Calculations on the band of the O-H stretch of hydrogen-bonded OH bonded to Hf and Si (one mode per cell) at the reacting site before the step O-HfCl3* + NH3 → O-HfCl2(NH2)* + HCl (earlier: HfCl4 binds at O-H and loses Cl as HCl) on (101) surface of α-cristobalite SiO2 with 4.9 Q³ silanols/nm² (1.6 nm² surface cell) with r2SCAN+rVV10 (remark: not checked against measurements) yield an infrared intensity (per cell, field normal to the surface) of 0.5 km/mol.
With rev-vdW-DF2, we obtain for the band of the antisymmetric N-H stretch of NH2 bonded to Si (3 modes per cell) at the reacting site before the step N-H* + SiMe3(NMe2) → N-SiMe3* + HNMe2 on Si(100)-2×1 saturated with one NH2 and one H per dimer (NH2 groups aligned on one side of the row) (1.2 nm² surface cell) (remark: not checked against measurements) an infrared intensity (per cell, field normal to the surface) of 2.3 km/mol.
Calculations on the band of the symmetric Mo-O stretch of O bonded to Mo (one mode per cell) at the reacting site after the step O-H* + MoO2Cl2 → O-MoO2Cl* + HCl on Ge(100)-2×1 saturated with one OH and one H per dimer (OH groups aligned on one side of the row) (1.3 nm² surface cell) with GGA-PBEsol (remark: not checked against measurements; the product may have lower forms) yield an infrared intensity (per cell, field normal to the surface) of 1.6 km/mol.
With rev-vdW-DF2, we obtain for the band of the C-H stretch of CH bonded to two C and Hf (8 modes per cell) at the reacting site after the step N-H* + Hf(MeCp)2Me(OMe) → N-Hf(MeCp)2(OMe)* + CH4 on β-Si3N4(0001) with surface densities of 6.0 nm⁻² for NH2 and 6.0 nm⁻² for NH (1.5 nm² surface cell) (remark: not checked against measurements; the product may have lower forms) an infrared intensity (per cell, field normal to the surface) of 5.0 km/mol.
With rev-vdW-DF2, we obtain for the band of the rock of CH3 bonded to Si (mixed with the rock of CH3 bonded to Al and Si; the 2nd highest in wavenumber of 3 such; 2 modes per cell) at the reacting site after the step SiMe3(NMe2) → SiMe3* + NMe2* on bare AlN(10-10) (0.9 nm² surface cell) (remark: not checked against measurements; the product may have lower forms) an infrared intensity (per cell, field normal to the surface) of 1.0 km/mol.
Calculations on the band of the O-H stretch of OH bonded to three Al (7 modes per cell) on chlorinated α-Al2O3(0001), with 5.1 terminal Cl and 5.1 bridging OH per nm² (1.4 nm² surface cell) with r2SCAN+rVV10 (remark: not checked against measurements) yield an infrared intensity (per cell, field normal to the surface) of 160 km/mol.
Calculations on the band of the Si-Si stretch of SiH2 bonded to Si (one mode per cell) at the reacting site after the step Si2H6(g) → Si2H5* + H* (at the two atoms of one dimer (bare Si and bare Si)) on clean Si0.75Ge0.25(001)-2×1 (2.4 nm² surface cell) with rev-vdW-DF2 (remark: not checked against measurements; the product may have lower forms) yield an infrared intensity (per cell, field normal to the surface) of 1.1 km/mol.
Calculations on the band of the Ru-C stretch of CH2 bonded to C and three Ru (mixed with the skeletal bend at Ru bonded to C and 9 Ru; one mode per cell) at the reacting site before the step Et* + H* → C2H6 (earlier: C2H6 dissociates at a bond to H) on bare ruthenium (0001) substrate (1.0 nm² surface cell) with rev-vdW-DF2 (remark: not checked against measurements) yield an infrared intensity (per cell, field normal to the surface) of 0.3 km/mol.
Calculations on the band of the antisymmetric Ti-O stretch of O bonded to three Ti (22 modes per cell) on TiN(111), with a full layer of O in the places of the next N (0.9 nm² surface cell) with rev-vdW-DF2 (remark: not checked against measurements; an idealized termination; less sure, as it couples to atoms that were held) yield an infrared intensity (per cell, field normal to the surface) of 0.0 km/mol.
Calculations on the band of the symmetric Si-H stretch of SiH3 bonded to Si (one mode per cell) at the reacting site after the step SiH4(g) → SiH3* + H* (at the two atoms of one dimer (bare Si and bare Si)) on clean Si0.25Ge0.75(001)-2×1 (2.5 nm² surface cell) with GGA-PBEsol (remark: not checked against measurements; the product may have lower forms; rough, from few k-points) yield an infrared intensity (per cell, summed over both in-plane directions) of 65 km/mol.
Calculations on the band of the twist of CH2 bonded to C and S (mixed with the rock of CH3 bonded to C; the higher in wavenumber of 2 such; one mode per cell) at the reacting site after the step EtSH → SEt* + H* (EtSH dissociates at a bond to H) on bare Cu(111) (0.9 nm² cell) with GGA-PBEsol (remark: not checked against measurements; the product may have lower forms) yield an infrared intensity (per cell, field normal to the surface) of 0.4 km/mol.
With GGA-PBEsol, we obtain for the band of the rock of CH3 bonded to C (the highest in wavenumber of 3 such; one mode per cell) at the reacting site after the step AsH2C(CH3)3(g) → AsHC(CH3)3* + H* (at two bonded surface atoms (bare Al and bare As)) on clean AlAs(110) (1.4 nm² surface cell) (remark: not checked against measurements; the product may have lower forms) an infrared intensity (per cell, field normal to the surface) of 16 km/mol.
Calculations on the band of the torsion of CH3 bonded to Si (one mode per cell) at the reacting site after the step O-H* + SiMe2(NMe2)2 → O-SiMe2(NMe2)* + HNMe2 on OH-covered monoclinic HfO2(-111) (2.3 terminal OH nm⁻², 2.3 bridging OH nm⁻²) (1.3 nm² surface cell) with GGA-PBEsol (remark: not checked against measurements; the product may have lower forms; less sure, as it couples to atoms that were held; rough, from few k-points) yield an infrared intensity (per cell, summed over both in-plane directions) of 11 km/mol.